| compound | symmetry | method | result |
|---|---|---|---|
| LiEuBO3 | C2/m, No. 12 | r²SCAN | average atomic basin volume of lithium from Bader analysis 3.2 Å³; average atomic basin volume of europium from Bader analysis 16.9 Å³; average atomic basin volume of boron from Bader analysis 1.6 Å³; average atomic basin volume of oxygen from Bader analysis 14.5 Å³ |
| TiFeGe | Pnma, No. 62 | r²SCAN | average atomic basin volume of titanium from Bader analysis 10.6 Å³; average atomic basin volume of iron from Bader analysis 13.2 Å³; average atomic basin volume of germanium from Bader analysis 19.1 Å³ |